Simulation summary

Within r²SCAN, intermetallic TiCoPt in Cmcm, orthorhombic is found to have an average Ti Bader charge of 1.49 e, an average Co Bader charge of -0.21 e and an average Pt Bader charge of -1.28 e.

RuBrCl6 in C2/c, monoclinic was studied in r2SCAN+rVV10, where its average Ru Bader charge equals 1.52 e, its average Br Bader charge equals 0.26 e and its average Cl Bader charge equals -0.30 e.

Within r2SCAN+rVV10, C21H14N4 in P-1, triclinic is found to have an average C Bader charge of 0.19 e, an average H Bader charge of 0.07 e and an average N Bader charge of -1.22 e.

C18H22NiO14 in P-1 was studied in r2SCAN+rVV10, where its average Ni Bader charge equals 1.37 e, its average H Bader charge equals 0.33 e, its average C Bader charge equals 0.48 e and its average O Bader charge equals -1.24 e.

Within r²SCAN, intermetallic Sc5In in Amm2, orthorhombic is found to have an average In Bader charge of -1.98 e.

Rb3Sc2USe6 (rubidium scandium uranium selenide) in C2/m, monoclinic was studied in r2SCAN+rVV10, where its average Rb Bader charge equals 0.78 e, its average Sc Bader charge equals 1.82 e, its average U Bader charge equals 1.86 e and its average Se Bader charge equals -1.30 e.

Within r2SCAN+rVV10, AgTiPS5 in P-1, triclinic is found to have an average Ag Bader charge of 0.43 e, an average Ti Bader charge of 1.83 e, an average P Bader charge of 1.67 e and an average S Bader charge of -0.79 e.

Ti5Nb5Si6 (titanium niobium silicide) in Amm2, orthorhombic was studied in r²SCAN, where its average Ti Bader charge equals 1.16 e, its average Nb Bader charge equals 0.69 e and its average Si Bader charge equals -1.54 e.

KBa2O (potassium barium oxide) in Cmme, orthorhombic was studied in r2SCAN+rVV10, where its average K Bader charge equals 0.17 e, its average Ba Bader charge equals 0.65 e and its average O Bader charge equals -1.48 e.

Within r²SCAN, intermetallic Y6Mg5Zn in Cmmm, orthorhombic is found to have an average Y Bader charge of 1.09 e, an average Mg Bader charge of -0.91 e and an average Zn Bader charge of -2.01 e.

CsSb2 (cesium antimonide) in C2/m, monoclinic was studied in r2SCAN+rVV10, where its average Cs Bader charge equals 0.73 e and its average Sb Bader charge equals -0.36 e.

Within r²SCAN, VFeCo4Ga2 in R-3m is found to have an average V Bader charge of 1.03 e, an average Fe Bader charge of 0.38 e, an average Co Bader charge of -0.41 e and an average Ga Bader charge of 0.11 e.

Ca4YTe5 in I4/mmm was studied in r2SCAN+rVV10, where its average Ca Bader charge equals 1.45 e, its average Y Bader charge equals 1.71 e and its average Te Bader charge equals -1.51 e.

MnSi3P3 in P21, monoclinic was studied in r²SCAN, where its average Mn Bader charge equals 0.51 e, its average Si Bader charge equals 1.27 e and its average P Bader charge equals -1.44 e.

intermetallic Mg2VPd8 in C2/m, monoclinic was studied in r²SCAN, where its average Mg Bader charge equals 1.59 e, its average V Bader charge equals 1.28 e and its average Pd Bader charge equals -0.56 e.

Tb2Rh3Si5 (terbium rhodium silicide) in C2/c, monoclinic was studied in r²SCAN, where its average Tb Bader charge equals 1.62 e, its average Rh Bader charge equals -1.30 e and its average Si Bader charge equals 0.14 e.